NbCu2 (I4/mmm, #139), on the lattice of NbPt2; HSE06; lowest zone-center optical phonon frequency (negative if imaginary) 139.3 cm^-1
CoCu2SiSe4 (I-42m, #121); MACE-MPA-0 (machine-learned potential) (remark: not the ground state); lowest zone-center optical phonon frequency (negative if imaginary) 69.08 cm^-1
Heusler MnCo2Ti (Fm-3m, #225), on the lattice of MnCo2Sn; r²SCAN (remark: doubtful); lowest zone-center optical phonon frequency (negative if imaginary) 209.6 cm^-1
ordered Cs0.5K0.5Br (Fm-3m, #225); r²SCAN; lowest zone-center optical phonon frequency (negative if imaginary) 65.44 cm^-1; ε∞ (isotropic average) 2.786; directionally averaged long-wavelength refractive index 1.669; ne − no 0.000